Simulation summary

With DFT (r2SCAN), we obtain for the (100) surface of Zr3Zn17 (Im-3) a surface formation energy of 1.31 J/m2.
With HSE06, as a correction to r2SCAN+rVV10, we obtain for the (1 1 0) surface plane of YScRh2Te2 (yttrium scandium rhodium telluride) (I-42d, No. 122) (remark: about 0.3 eV more on a face of like energy) a HSE06 ionization potential of the most stable surface of 3.50 eV and a HSE06 electron affinity of 2.48 eV.
With hybrid DFT (HSE06), we obtain for AsIZn2 (I-42d, No. 122) a calculated bandgap of 2.30 eV.
Calculations on the Nb-Au compound NbAu3 (I4/mmm, No. 139) with DFT (r2SCAN) yield a crystal density of 16.32 g/cm3, a ΔE vs. competing phases of 88 meV atom⁻¹, an atomisation energy per atom of 4.21 eV/atom and a D(E_F) of 0.42 per eV per atom.
Calculations on the (110) surface of Ag5BiF8 (I-4m2) with DFT (r2SCAN) yield an IP of 5.94 eV.
With DFT (r2SCAN), we obtain for Co5NiGeSi (Pmmn) a magnetization M of 0.94 μB per atom.
With DFT (r2SCAN), we obtain for the Mg-Be-Ga compound Mg3BeGa5 (Pnma, No. 62) a crystal density of 4.55 g/cm3, an atomisation energy per atom of 2.64 eV/atom and a D(E_F) of 0.257 per eV per atom.
With r2SCAN+rVV10, we obtain for Cu2Se4SiTl (I-42m, No. 121) an elastic shear modulus of 14 GPa and an elastic modulus of 37 GPa.
Calculations on Cs8Li5Cu3Te8 (cesium lithium copper telluride) (P-6m2, No. 187) with HSE06+D3 yield a magnetization M of 0.00 μB per atom.
Calculations on the AlLiSeTe (1 0 0) surface (Pna2_1, No. 33) with r2SCAN+rVV10 yield a surface formation energy of 0.53 J/m2.
With hybrid DFT (HSE06), we obtain for Be24C9N4 (I4/mmm, No. 139) a calculated bandgap of 2.41 eV.
Calculations on Ba2TcO5 (barium technetium oxide) (Pnma, No. 62) with DFT (r2SCAN) yield a magnetization M of 0.00 μB per atom.
With DFT (r2SCAN), we obtain for BePo2Zn (I-42d, No. 122) a magnetization M of 0.00 μB per atom.
Calculations on Sr2Sc2O5 (C2/m) with DFT (r2SCAN) yield a magnetization M of 0.00 μB per atom.
With DFT (r2SCAN), we obtain for the Ba-Mg-Al compound Ba6Mg19Al4 (F-43m, No. 216) a ΔE_f of -0.07 eV/atom.
With r2SCAN+U+rVV10, we obtain for CuCrO4 (copper chromium oxide) (P-1, No. 2) a magnetization M of 0.00 μB per atom.